{"formula": "Al1 In1 Pt1", "sg": "P4/nmm, No. 129", "case": "(1+1) SL", "xc": "SevenNet-l3i5 (machine-learned potential)", "volume [Å³/atom]": 19.8}
{"formula": "Al2 As1 Ga2 N2 P1", "sg": "Cm, No. 8", "case": "(2+2) SL", "xc": "DFT-r2SCAN", "calculated band gap [eV]": 0.00}
{"formula": "Ti3 Zn1", "sg": "Pm-3m, No. 221", "xc": "DFT-HSE06", "density of states within about 0.4 eV of the Fermi level [states/eV per atom]": 0.785}
{"formula": "ordered CaMg0.75Cd0.25", "sg": "Im-3m, No. 229", "xc": "r²SCAN+SOC", "density of states within about 0.4 eV of the Fermi level [states/eV per atom]": 0.757}
{"formula": "zinc cyanamide (ZnCN2)", "sg": "R-3m, No. 166", "xc": "rVV10", "elastic constant C44 [GPa]": 11.45, "highest zone-centre vibration of the computed cell [cm⁻¹]": 1993, "Poisson's ratio (Hill average)": 0.371}
{"formula": "Al2 Gd1 In1", "sg": "P4/mmm, No. 123", "xc": "DFT-PBEsol", "bulk modulus [GPa]": 72}
{"formula": "Cr5 Mo1", "sg": "Cmmm, No. 65", "xc": "BEEF-vdW", "density of states within about 0.4 eV of the Fermi level [states/eV per atom]": 0.807}
{"formula": "C1 Ga1 Nb1 Ta1", "sg": "Pc, No. 7", "case": "(2+2) SL", "xc": "DFT-r2SCAN", "mean distance from Ta to its 3 nearest neighbours [Å]": 2.172, "mean distance from Nb to its 3 nearest neighbours [Å]": 2.190}
{"formula": "Sc2Cu4Al3Ga3", "sg": "P6/mmm", "case": "2 + 2 superlattice", "xc": "DFT-PBEsol", "formation energy [eV/atom]": -0.32}
{"formula": "chromium diarsenide (CrAs2)", "sg": "P63/mmc, No. 194", "xc": "DFT-r2SCAN", "lattice constant a [Å]": 3.363, "lattice constant c [Å]": 10.53, "density [g/cm³]": 6.502, "mean distance to the nearest neighbour [Å]": 2.403, "mean distance from Cr to its 6 nearest neighbours [Å]": 2.403}
{"formula": "Fe1 Ge2 La2 Ru1", "sg": "P-4m2, No. 115", "case": "(1+1) SL", "xc": "DFT-HSE06", "transverse speed of sound in a polycrystal [km/s]": 2.250, "elastic Debye temperature [K]": 268.0}
{"formula": "Ba1 Mg1 Sr2", "sg": "P4mm, No. 99", "xc": "DFT-PBEsol", "density [g/cm³]": 3.049, "mean distance to the nearest neighbour [Å]": 3.760, "lattice constant a [Å]": 4.221, "lattice constant c [Å]": 10.29, "mean distance from Sr to its 13 nearest neighbours [Å]": 4.164}